Computed values

Calculations on tetragonal Al2Ge2O7 (P43212, no. 96) with OFR2 (remark: doubtful: it includes the strain energy of another functional's geometry) yield an energy of formation of -2.1 eV per atom.